First-principles data

Compound, Symmetry, Case, Theory, Remark, Result
surface reaction Ru(CH2CHCHCH2)(CO)3(ads) + O(ads) → Ru(CH2CHCHCH2)(CO)2(ads) + CO2(ads) on Ru(0001), -, -, rev-vdW-DF2, "the saddle is only one stage's, and another may be higher; DFT didn't follow the whole path", Ru-O distance in the transition state (breaking bond) 2.32 Å; C-O distance in the transition state (forming bond) 1.74 Å; magnitude of the transition state's imaginary frequency (rigid slab) 492 cm-1; net Bader charge on the adsorbate in the transition state -1.36 e; zero-point correction to the forward barrier 0.01 eV
cubic aluminium, No. 225, "random substitution of aluminum by silicon, 5.8 for every 100 atomic sites of the perfect crystal", r²SCAN on PBEsol geometries, -, rough share of the projected density of states at the Fermi level (on Al) 91 %; rough share of the projected density of states at the Fermi level (on Si) 9 %
a Ga dangling bond (backed by three N) near the interface of SiO2 on the polar faces of Al0.25Ga0.75N, -, "0.6 Å into the Al0.25Ga0.75N from interface 1, the metal face, (0001), of Al0.25Ga0.75N against SiO2", HISS, one site in one model; the same calculation in HSE06 failed its lab check on Si and SiC, transition level above valence band of Al0.25Ga0.75N (+1/0) 3.58 eV; transition level above valence band of Al0.25Ga0.75N (0/-1) 4.25 eV
β-Si3N4(0001) with 6.0 NH2 and 6.0 NH per nm², -, "etch step (*N)SiF3 + HCOOH(g) → *NH + SiF3(OCHO)(g) (HCOOH breaking the last Si-N back bond; once the site has reacted with 2 HF), 1.50 nm² cell", RPBE//r²SCAN+rVV10, not checked against measurements, "adsorption energy before reaction (negative if bound) -0.17 eV; reaction energy (from the separated reactants to the separated products) -0.51 eV; reaction energy (from the separated reactants to the adsorbed products, before desorption) -0.35 eV; desorption energy of the gaseous product -0.15 eV"
"Ge(100)-(2×1) with 0.5 ML OH and 0.5 ML H (one of each on every dimer, OH all on one side of the row)", -, "band of the bend of OH bonded to Ge and Hf (the lower in wavenumber of 2 such; one mode per cell) at the reacting site after the step O-H* + HfCl4 → O-HfCl3* + HCl, slab model with a cell area of 1.3 nm²", rev-vdW-DF2, not checked against measurements; the product may have lower forms, "infrared intensity (per cell, field normal to the surface) 1.2 km/mol"
a-InGaZnO (In:Ga:Zn = 1:3:6), -, "Zn atom (bonded to 4 O at 1.90 to 2.17 Å), no defects, quench #1", r2SCAN meta-GGA, such values missed their lab check; a learned potential made the glass, quadrupole coupling C_Q of ⁶⁷Zn 27.6 MHz; field-gradient asymmetry η 0.58
interstitial H in amorphous In-Zn oxide (In:Zn = 2:1), -, 168-atom sample no. 3, DD-PBE0 + transition-state theory with r²SCAN prefactors, "a learned potential made the glass; the activation energy is too high, to judge by measurements", "log10 of the defect's diffusivity in cm²/s (charge +1, at 100 °C) -24.0; log10 of the defect's diffusivity in cm²/s (charge +1, at 200 °C) -19.4; log10 of the defect's diffusivity in cm²/s (charge +1, at 300 °C) -16.3; log10 of the defect's diffusivity in cm²/s (charge +1, at 400 °C) -14.2"
bixbyite In2O3, Ia-3, "Al on In's site next to C on O's site, in its lowest form at each charge", r2SCAN meta-GGA, not checked against measurements, "lowest principal value of the elastic dipole (positive if it expands the crystal) (charge +2, Fermi level at the valence band top) 9.8 eV; middle principal value of the elastic dipole (positive if it expands the crystal) (charge +2, Fermi level at the valence band top) 15.0 eV; highest principal value of the elastic dipole (positive if it expands the crystal) (charge +2, Fermi level at the valence band top) 23.6 eV"
otherwise H-terminated 4H-SiC(000-1), -, "reaction H(g) + SiH2Cl* → SiH2* + HCl(g) (abstraction by a radical) at a surface C atom, an adjacent carbon terminated by hydrogen, lateral cell area 0.98 nm²", r²SCAN+rVV10, this method missed its lab check on barriers, "activation barrier (from the adsorbed state) 0.52 eV; transition-state energy (relative to the separated reactants) 0.43 eV; reverse barrier (from the adsorbed products) 0.40 eV; overall barrier (largest rise from any state to a later one, desorption included) 0.52 eV"
the gas-phase reaction MoO2Br2 + B(OH)(OSiH3)2 → MoO(OB(OSiH3)2)(OH)Br2, -, second reactant: a molecular model of boron's hydroxyl; surface modeled: silica, r²SCAN-D4//ωB97X-D3(BJ), not checked against measurements, reaction enthalpy at 298 K -6.3 kJ/mol
P42/nmc-phase HfO2(100) slab between two Ti-terminated TiN(111) contacts held at the same potential, -, "8 cation planes thick, clamped to the polar phase's lattice, pseudocubic indices, fourfold axis in the plane along the polar phase's long axis, rock-salt TiN strained to fit the film, abrupt single-domain model", RPBE on r²SCAN+rVV10 geometries, not checked against measurements, energy relative to the same capacitor with a polar film 55 meV per formula unit; part of the energy relative to the polar capacitor that comes from the two interfaces and the field -0.29 J/m²
a-InGaZnO (In:Ga:Zn = 2:1:2), -, "O atom (bonded to 1 In, 1 Ga and 2 Zn; 2.76 Å from the defect) at an O vacancy (charge +2; the missing O was bonded to 2 In and 2 Zn; nearest metals Zn at 1.8 Å, In at 2.3 Å, Zn at 2.9 Å, In at 2.9 Å and Zn at 3.2 Å)", HSE06 on r²SCAN geometries, such values missed their lab check; a learned potential made the glass, quadrupole coupling C_Q of ¹⁷O -2.56 MHz
wurtzite-type AlN with calcium substituted on 8.33% and zirconium on 8.33% of the cation sites, -, "(0001) film, εxx = εyy = -2%, single SQS cell (Al40Ca4Zr4N48)", r2SCAN meta-GGA, not checked against measurements, lattice constant a 3.146 Å; lattice constant c 5.134 Å
the reaction Al(C2H5)3I* → Al(C2H5)3* + I* on Al-terminated γ-TiAl(110), -, -, harmonic transition-state theory on rev-vdW-DF2, "this method missed its lab check on barriers; only an estimate, as no saddle converged; further bonds break past the saddle", "log10 of the forward rate constant in s⁻¹ (200 °C) 9.3; log10 of the forward rate constant in s⁻¹ (300 °C) 9.9; log10 of the forward rate constant in s⁻¹ (400 °C) 10.3; log10 of the backward rate constant in s⁻¹ (300 °C, per site at unit coverages) 9.2"
"indium gallium oxide (amorphous, 3 In per 1 Ga)", -, "In atom (bonded to 6 O; 2.49 Å from the defect) at interstitial H (charge -1; as a hydroxyl; nearest metals In at 2.5 Å, In at 2.5 Å, In at 2.8 Å, In at 3.0 Å and In at 3.1 Å)", LAK on r²SCAN geometries, "such values missed their lab check, which had only other elements; a learned potential made the glass; it may ionize in a larger cell; metals trap two of the electrons, and in HSE06 such forms are almost never as stable as charge +1; includes a lasting rearrangement of the glass", quadrupole coupling C_Q of ¹¹⁵In -199 MHz
amorphous Ga2O3, -, "H atom (neighbours Ga at 1.58 Å (which has 3 O); nearest O at 2.54 and 2.59 Å) at an O vacancy holding two H (charge +1; as one H on metal and a hydroxyl; the missing O was bonded to 3 Ga; nearest metals Ga at 2.0 Å, Ga at 2.2 Å, Ga at 2.6 Å, Ga at 2.7 Å and Ga at 2.9 Å)", HSE06 on r²SCAN geometries, not checked against measurements; a learned potential made the glass; this form is never the stable one in HSE06, isotropic ¹H hyperfine coupling 17.5 MHz; principal ¹H hyperfine value (smallest in size) 15.3 MHz; principal ¹H hyperfine value (middle in size) 15.5 MHz; principal ¹H hyperfine value (largest in size) 21.8 MHz